Within hybrid DFT (HSE06), a nearest-neighbor In$_{\mathrm{Hf}}$–In$_{\mathrm{Hf}}$ pair in m-hafnium oxide (charge state -1, total spin 1/2, approximate point group C1) (remark: this charge is never the stable one) is found to have a spin population summed over all Hf atoms of -0.02 electrons, a spin population summed over all In atoms of -0.01 electrons and a spin population summed over all O atoms of 1.02 electrons.